{"formula": "LiYbSe2", "sg": "R-3m", "case": "using the LiYbS2 cell parameters", "xc": "HSE06", "average electron effective mass [m₀]": 0.33}
{"formula": "HfRuBr6", "sg": "P-31m", "xc": "r2SCAN+rVV10", "remark": "doubtful", "average electron effective mass [m₀]": 1.49}
{"formula": "Sr2MgSe3", "sg": "P-3m1", "case": "using the Sr2MgS3 cell parameters", "xc": "TASK", "average electron effective mass [m₀]": 0.37}
{"formula": "Pb3Cd2Se5", "sg": "R-3m", "xc": "PBEsol", "remark": "doubtful: the gap is so narrow that the bands may be inverted", "average electron effective mass [m₀]": 0.16}